Within r²SCAN+U, the (10-1) surface of CrSb(PO4)2 in P21/m (ending in O over 2 O, from the bulk band edges) is found to have an ionization potential of 7.4 eV.
Within HSE06, the (100) face of laurite (ruthenium disulphide) (terminated by S over Ru, from the bulk band edges) is found to have an ionization potential of 5.9 eV.
YAgSe₂(001) in P2₁2₁2₁ (terminated by Se over YAg, Se and Se, from the bulk band edges) was studied in HSE06, where its ionization potential equals 6.3 eV.
Within HSE06, the (001) surface of K3LiP2O7 in C2221 (ending in half a plane of K over O, from the bulk band edges) is found to have an ionization potential of 6.0 eV.
Within r²SCAN+rVV10, Sb₃AsS₆(010) in Pmc2₁ (terminated by S over Sb, S, S and Sb, from the bulk band edges) is found to have an ionization potential of 5.9 eV.
titanite-type CaAlSiO₄F(110) (terminated by SiO over O, from the bulk band edges) was studied in r2SCAN, where its ionization potential equals 9.5 eV.
Sr₃EuRhO₆(112̄0) in R3̄c (terminated by 2 Sr over 2 O, from the bulk band edges) was studied in r2SCAN, where its ionization potential equals 2.9 eV.
Within r2SCAN, juangodoyite Na₂Cu(CO₃)₂(100) (terminated by NaO over O, from the bulk band edges) is found to have an ionization potential of 5.8 eV.
Within r2SCAN, Ga₂TiO₅(001) in Cmcm (terminated by Ga over O, from the bulk band edges) is found to have an ionization potential of 6.8 eV.
Within r2SCAN, tetragonal copper(II) chromite(101) in I4₁/amd (terminated by Cu over 2 O, from the bulk band edges) is found to have an ionization potential of 6.0 eV.
Within r2SCAN, the (10-10) surface of Zn4InGaO7 in P63/mmc (ending in Zn2GaO4 over Zn4In2O6, from the bulk band edges) is found to have an ionization potential of 6.1 eV.
Dy₂Mo₂O₇(100) in I4₁/a (terminated by a half layer of O over a half layer of DyMo, a half layer of O and DyMoO₃, from the bulk band edges) was studied in HSE06 (remark: 4f levels left out), where its ionization potential equals 4.1 eV.
Within HSE06, the (110) surface of Zn4P6N12Se in I-43m (ending in half a plane of P over 2 N, from the bulk band edges) is found to have an ionization potential of 7.9 eV.
In₂AlAs₃(116) in I4̄m2 (terminated by In₂AlAs₃ over In₂AlAs₃, from the bulk band edges) was studied in HSE06, where its ionization potential equals 5.3 eV.
Within HSE06, CuB₂S₄O₁₆(1̄11) in P1̄ (terminated by a half layer of O over 2 O, B, O, a half layer of O and O, from the bulk band edges) is found to have an ionization potential of 10.3 eV.
The (010) surface of VB2O4 in C2/c (ending in VO2 over 2 B, from the bulk band edges) was studied in HSE06, where its ionization potential equals 5.2 eV.
Within r²SCAN+rVV10, the (110) surface of Ga2SnTe in I-42d (ending in Ga2SnTe over Ga2SnTe, from the bulk band edges) is found to have an ionization potential of 4.6 eV.
Within r²SCAN+rVV10, Ag₂CdSnSe₄(103) in I4̄2m (terminated by Ag over Se, from the bulk band edges) is found to have an ionization potential of 5.5 eV.
Within r2SCAN, LuBiO₃(111̄) in C2/c (terminated by O over BiO₂, from the bulk band edges) is found to have an ionization potential of 6.7 eV.
The (010) surface of Bi3GaS6 in Cmc21 (ending in 2 S over S and 3 Bi, from the bulk band edges) was studied in r²SCAN+rVV10, where its ionization potential equals 6.4 eV.
Within HSE06, Sc₂MoO₆(100) in P4₂/mnm (terminated by O over 2 O, from the bulk band edges) is found to have an ionization potential of 8.5 eV.
The (201̄) face of Ca₃Ga₂Ge₄O₁₄ (calcium gallogermanate) in C2 (terminated by O over Ca and O, from the bulk band edges) was studied in HSE06, where its ionization potential equals 7.4 eV.
The (111̄) face of AgHfO(PO₄) in C2/c (terminated by O over Hf, from the bulk band edges) was studied in r2SCAN, where its ionization potential equals 6.7 eV.
Within r2SCAN, TlTaS₃(100) in Pnma (terminated by Tl (out of TlS) over S, a half layer of S, Ta, TlS, S (out of TlS) and Ta, from the bulk band edges) is found to have an ionization potential of 4.5 eV.